DFT results

- CsKMnF6 (Cmcm): r2SCAN largest on-site spin moment 2.820 Bohr magnetons
- Sr4V2O7 (Cmce): PBE+U largest on-site spin moment 1.850 Bohr magnetons
- Ag2Cr3NbO8 (R-3m): PBE+U largest on-site spin moment 3.000 Bohr magnetons
- Li2MnCl4 (Fmmm): PBEsol largest on-site spin moment 4.529 Bohr magnetons
- α-silver orthovanadate: PBE+U largest on-site spin moment 0.000 Bohr magnetons
- Sr2Mg2CoF10 (C2/m): PBE+U largest on-site spin moment 2.790 Bohr magnetons
- Cd4Mn2Se3Te3 (Pm), -3.6% biaxial strain in the (001) plane: HSE06 largest on-site spin moment 4.492 Bohr magnetons
- LaMn4C (Amm2): PBE largest on-site spin moment 2.720 Bohr magnetons
- AuCrS2 (R-3m): LDA largest on-site spin moment 2.709 Bohr magnetons
- EuTl2 (P63/mmc): PBEsol largest on-site spin moment 6.617 Bohr magnetons
- EuFe4Co5Ge4 (I4/mcm): PBE+U largest on-site spin moment 6.720 Bohr magnetons
- Sr3MnNiO6 (C2/c): PBE+U largest on-site spin moment 3.850 Bohr magnetons
- Eu2ReB2 (Pnma): PBE+U largest on-site spin moment 6.730 Bohr magnetons
- K2Ni2Sn2O7 (P-31m): r2SCAN largest on-site spin moment 1.690 Bohr magnetons
- MoReTe4 (P-6m2), at a pressure of 3 GPa: LDA (remark: doubtful) largest on-site spin moment 0.000 Bohr magnetons
- Li4NbNi3O8 (R-3m): PBE+U largest on-site spin moment 1.670 Bohr magnetons